Calculated properties

molybdenum niobium sulfide MoNbS4 in Pmmn
functional: r2SCAN meta-GGA
remark: doubtful: it includes the strain energy of another functional's geometry
ΔE_f: -1.10 eV/atom

SrCu2O2 in I41/amd, -1% biaxial strain in the (100) plane
functional: rigid-ion Morse (force field)
E_strain: 1.646 meV atom⁻¹
avg. in-plane stress (+ = tension): -1.988 GPa

YRh2GaPb intermetallic in P4/nmm
functional: MACE-MPA-0 (machine-learned potential)
lowest optical-branch frequency at the BZ center (negative for an imaginary mode): 35.27 1/cm

ordered In0.5Ga0.5Sb in P4/mmm, uniaxial ε_[110] = +3%, ε_⊥ = 0
functional: DFT (PBEsol)
calculated energy gap: 0.00 eV
experiment: unstrained In0.5Ga0.5Sb (alloy, F-43m): band gap = 0.34 eV